Li2LaNpTe4 (P2/m, #10) was studied in r2SCAN+rVV10, where its mean electron effective mass equals 0.46 electron masses.
YCmZr2O7 (Imma, #74) was studied in r2SCAN, where its mean electron effective mass equals 0.72 electron masses.